First-principles data

titanium tin oxide (TiSn$_{9}$O$_{20}$) (#12) was studied in DFT (r2SCAN), where its highest polar longitudinal frequency equals 755 cm-1.
Within DFT (r2SCAN), Ho$_{2}$(C$_{2}$O$_{4}$)(HPO$_{3}$)$_{2}$·4H$_{2}$O (#2) is found to have a highest polar longitudinal frequency of 3699 cm-1.
tellurite (TeO$_{2}$) was studied in r2SCAN and r2SCAN+rVV10, where its highest polar longitudinal frequency equals 773 cm-1.
Tl3Cu3Ta2S8 (C2) was studied in r2SCAN and r2SCAN+rVV10, where its highest polar longitudinal frequency equals 440 cm-1.
Within DFT (r2SCAN), strontium hafnium oxide (SrHfO$_{3}$) (#127) is found to have a highest polar longitudinal frequency of 733 cm-1.
Within DFT (r2SCAN), indium tin oxide (In$_{2}$SnO$_{5}$) (#63) is found to have a highest polar longitudinal frequency of 762 cm-1.
Within r2SCAN and r2SCAN+rVV10, hafnium tin fluoride (HfSn$_{2}$F$_{8}$) (#12) is found to have a highest polar longitudinal frequency of 572 cm-1.
Within DFT (r2SCAN), BaSr$_{2}$AlO$_{4}$F (#140) is found to have a highest polar longitudinal frequency of 796 cm-1.
Within r2SCAN and r2SCAN+rVV10, SrAg$_{2}$SnSe$_{2}$S$_{2}$ (#5) is found to have a highest polar longitudinal frequency of 363 cm-1.
Within DFT (r2SCAN), Al2GeS (I-42d) is found to have a highest polar longitudinal frequency of 428 cm-1.
FeRuTe4 (P2/m) was studied in DFT (r2SCAN), where its highest polar longitudinal frequency equals 293 cm-1.
alpha-Li$_{3}$CrF$_{6}$ was studied in r2SCAN+U and HSE06, where its highest polar longitudinal frequency equals 680 cm-1.